{"compound": "cubic gallium monophosphide", "method": "PET-MAD-S 1.6 (machine-learned potential)", "bulk modulus B_0 [GPa]": 78, "experiment": "bulk modulus 89 GPa (cubic)"}